Computed values

Calculations on ordered CdSe0.5S0.5(100) (space group Pmn2_1) (6.4-Å-thick slab) with AM05 yield a surface energy of 0.40 J m-2.
With DFT-PBEsol, we obtain for neutral V_{Al} in NiAl2O4 (space group Fddd) (28-atom simulation cell) an average outward displacement of the defect's nearest neighbors of 0.184 Å and a largest displacement of a host atom of 0.234 Å.
Calculations on ordered Sn0.5Ge0.25Si0.25(11-20) (space group R3m) (H-passivated thin film, t = 8.6 Å) with DFT-PBEsol yield a theoretical VBM–CBM gap of 0.98 eV.
With DFT-PBEsol, we obtain for the (11-20) surface of Cr2Te3 (space group R-3) (10.2 Å film) a surface energy of 0.69 J m-2.
With PBEsol+D3(BJ), we obtain for a two-dimensional (2D) nanosheet of ordered Al0.5Ga0.5Te a theoretical maximum gap around the Fermi energy of 1.429 eV and a theoretical HOMO-LUMO gap of 1.429 eV.
With DFT-PBEsol, we obtain for Li2AgIn(110) (space group F-43m) (4.6-Å-thick slab) an electron work function of 3.46 eV.
With HSE06@PBE, we obtain for CaF2(111) (space group Fm-3m) (12.6-Å-thick slab) a theoretical Eg (direct) of 8.995 eV. Experiment gives bulk CaF2 (fluorite, Fm-3m) a smallest direct gap of 11.7 eV (single crystal, Γ15-Γ1 interband transition, above exciton peak, reflection spectra).
With HSEsol, we obtain for WSTe (space group P6_3mc) a theoretical VBM–CBM gap of 0.88 eV.
With DFT-PBEsol, we obtain for neutral V_{In} in InAlCTe (space group R3m) (28-atom simulation cell) a N(E) within ~0.4 eV of EF of 0.245 states/eV per atom.
With DFT (LDA), we obtain for a two-dimensional (2D) nanosheet of TiS2 (space group P6_3/mmc) (thickness 1 layer) an E_vac − E_CBM of 6.30 eV.
Calculations on Sc4Ga3AlN8 (space group Cm) with PET-MAD-S 1.6+D3(BJ) (machine-learned potential) yield a formation energy per atom of -1.42 eV/atom.
Calculations on LaYTaNbO8 (space group C2) with DFT-PBE yield an electron effective mass of 2.32 m_0.
Calculations on BaTaSbO6(11-20) (space group P312) (5.4-Å-thick slab) with DFT-PBE yield an E_vac − E_VBM of 6.33 eV.
Calculations on Li3AlGa2O6 (space group C2/m) with HSE06@PBE yield a theoretical VBM–CBM gap of 3.54 eV.
With DFT-PBEsol, we obtain for IrCoAl2 (space group Fm-3m) a volume of 12.4 Å3/atom.
With DFT-PBEsol, we obtain for the (110) surface of Mn2CuAl (space group Pmmm) (6.4 Å film) a ⟨dNN⟩ of 2.556 Å, a film thickness measured between the outermost atomic centers of 4.587 Å and a shortest interatomic contact of 2.518 Å.
With HSE03, we obtain for Ga substituting for Si (site 1 of 2) in GeSi2N4 (space group P21/m) (1 in 8) a theoretical maximum gap around the Fermi energy of 4.176 eV, a theoretical HOMO-LUMO gap of 0.000 eV, a total magnetization of the cell of 0.995 μ_B and a highest spin moment of any atom of 0.274 μ_B.
Calculations on Hg_{Al} in ordered Ga1.5Al0.5O3 (space group R3) (sublattice concentration 1/4) with DFT-PBEsol yield a total magnetization of the cell of 1 μ_B and a highest spin moment of any atom of 0.177 μ_B.
Calculations on wurtzite AlN(10-10) (space group P6_3mc) (5.4-Å-thick slab) with PBEsol+D3(BJ) yield an E_vac − E_VBM of 5.76 eV. When AlN (P63mc) is measured, the ionisation energy is 9.5 eV (air-exposed epitaxial film, unchanged after sputter and anneal, synchrotron ARUPS).
With PET-OMAD-S (machine-learned potential), we obtain for the (100) surface of MgZn2Te3 (space group Imm2) (10.9 Å film) a surface energy of 0.32 J m-2.
With PBE+D3(BJ), we obtain for a two-dimensional (2D) nanosheet of ordered Sn0.5Ge0.5S2 (space group P2/m) (2L) an E_vac − E_VBM of 6.44 eV.
Calculations on gamma-P3N5(100) (3.9-Å-thick slab) with DFT-r2SCAN yield an E_vac − E_CBM of 4.99 eV.
With PET-MAD-S 1.6+D3(BJ) (machine-learned potential), we obtain for a two-dimensional (2D) nanosheet of 3R-WS2 (thickness 1 layer) a cleavage energy of 0.50 J m-2.
With DFT-PBEsol, we obtain for ordered Sc0.5Ga0.5N (space group C2/m) a static dielectric constant κ of 45.5.
With PET-OMat-S (machine-learned potential), we obtain for neutral V_{Sc} in L12 ScPd3 (space group Pm-3m) (supercell size: 32 atoms, chemical potential limit: Pd-rich) an E_form of 1.20 eV.
Calculations on Fe_{Ga} (site 3 of 4) in ordered GaSe0.75S0.25 (space group P3m1) ((0001)-oriented, in-plane biaxial strain of -2.4%, 1 of 16 sites doped) with PBE+D3(BJ) (remark: doubtful: the moment doesn't fit the electron count, so bands are partly filled on this k-mesh) yield a total magnetization of the cell of 4.773 μ_B and a highest spin moment of any atom of 3.247 μ_B.
Calculations on neutral V_{Ga} (site 1 of 2) in Ga5AlN6 (space group P31m) (36-atom simulation cell) with DFT (LDA) yield a total magnetization of the cell of 2.936 μ_B and a highest spin moment of any atom of 0.234 μ_B.
Calculations on the (110) surface of CaGeN2 (space group I-42d) (7.7 Å film) with HSE06@PBE yield an E_vac − E_VBM of 5.39 eV.
With DFT-r2SCAN, we obtain for Ni2CuAl (space group Pmm2) a N(E) within ~0.4 eV of EF of 0.590 states/eV per atom.
With DFT-PBE, we obtain for neutral Ni_{Pd} in Y2PdNiBi2 (space group R3m) (24 atoms per supercell, pure elements as reference) (remark: doubtful: it includes the strain energy of another functional's geometry) an E_form of 0.61 eV.
Calculations on a thin film exposing the (001) face of RhCo (~8 Å thick ({10-11} of the parent hexagonal lattice), outermost Co replaced by Ni) with DFT-PBEsol yield a N(E) within ~0.2 eV of EF of 1.502 states/eV per atom, a spin polarization around the Fermi energy of -25.52 % and a highest spin moment of any atom of 1.880 μ_B.
Calculations on IrPt2Ni5Si4 (space group P3m1) with AM05 yield a N(E) within ~0.4 eV of EF of 0.467 states/eV per atom.